Calculated properties

With r2SCAN+rVV10, we obtain for NpTlBr$_{6}$ (space group R$\bar{3}$) a heat of formation of -1.2 eV atom⁻¹.
With r2SCAN+rVV10, we obtain for U$_{2}$MnK$_{2}$Se$_{6}$ (space group C2/m) a minimum manganese–selenium bond distance d$_{min}$ of 2.75 Å, a minimum uranium–selenium bond distance d$_{min}$ of 2.83 Å and a minimum potassium–selenium bond distance d$_{min}$ of 3.27 Å.
Calculations on BiTaHf$_{2}$ (space group P4/mmm) with r2SCAN yield an unscreened Drude plasma energy of 4.43 eV, a smallest principal value of unscreened ħω_p of 3.94 eV, a lowest volume plasmon energy E$_{p}$ of 12.87 eV, an absorptance averaged over the solar spectrum in the opaque limit of 45 %, a luminous transmittance of a 10 nm thick film of 24 % and a hyperbolic bandwidth of 0.00 eV.
Calculations on Cs2RbHoCl6 (space group P21/c) with r2SCAN+rVV10 (remark: 4f levels left out) yield a calculated lowest direct bandgap of 6.06 eV.
With r2SCAN + spin-orbit coupling, we obtain for BiLaCaSrO$_{6}$ (space group P$\bar{4}$n2) a hole-band spin splitting of 0.00 meV and a conduction-band spin splitting of 0.00 meV.
Calculations on Ba4SiI4 (space group C2/m) with r2SCAN+rVV10 yield a ⟨q$_{Bader}$⟩(Ba) of 1.34 e, a ⟨q$_{Bader}$⟩(Si) of -2.17 e and a ⟨q$_{Bader}$⟩(I) of -0.80 e.
With r2SCAN+U, we obtain for Am$_{2}$CeO$_{4}$ (space group Pbam) a cell volume per atom of 16 Å³ per atom.
With r2SCAN, we obtain for Pt$_{2}$CoV$_{2}$ (space group C2/m) a density of states at the Fermi level of 0.68 per eV per atom.
With r2SCAN, we obtain for CuPdRhMg$_{3}$Y$_{3}$ (space group P$\bar{6}$) a spectral reflectance R(λ) at 450 nm of 53 %, a spectral reflectance R(λ) at 550 nm of 57 %, a spectral reflectance R(λ) at 633 nm of 59 % and a spectral reflectance R(λ) at 650 nm of 60 %.
Calculations on C$_{8}$H$_{12}$CuN$_{4}$O$_{6}$V$_{2}$ (space group P2$_{1}$/c) with r2SCAN+rVV10 yield a heat of formation of -0.6 eV atom⁻¹.
Calculations on AuCuSi (space group Fmmm) with r2SCAN yield a free-carrier plasma frequency of 4.61 eV, an RMS Fermi velocity of 9.41 ×10⁵ m/s, a figure of merit ρ$_{0λ}$ of 22.3 ×10⁻¹⁶ Ω m², a smallest principal plasma frequency of 3.78 eV, a max. plasma freq. of 5.35 eV and a product of bulk resistivity and mean free path (ρ$_{0λ}$) along the optimal axis of 17.3 ×10⁻¹⁶ Ω m².
Calculations on Ti$_{2}$HfS$_{6}$ (space group P$\bar{3}$1m) with r2SCAN+rVV10 shifted to the HSE06 gap yield a calculated excess of the optical onset over the energy gap of 0.55 eV, an energy at which direct absorption first reaches 10 per micrometre of 1.69 eV, an α$_{direct}$ at λ = 589 nm of 24 per μm and an ideal PCE at 0.5 μm absorber thickness (direct transitions only) of 17.3 %.
Calculations on GaKH$_{2}$ (space group Cmcm) with r2SCAN yield a ⟨q$_{Bader}$⟩(K) of 0.82 e, a ⟨q$_{Bader}$⟩(Ga) of 0.25 e and a ⟨q$_{Bader}$⟩(H) of -0.53 e.
With r2SCAN, we obtain for Pt$_{4}$Er$_{3}$ (space group R$\bar{3}$) a density of states at the Fermi energy including spin-orbit interaction of 0.35 per eV per atom.
Calculations on rhombohedral tricalcium silicate (space group R3m) with r2SCAN yield an electron effective mass m* of 0.53 mₑ.
Calculations on Li2HfF6 (space group P-31m) with HSE06 yield a calculated band gap of 9.9 eV.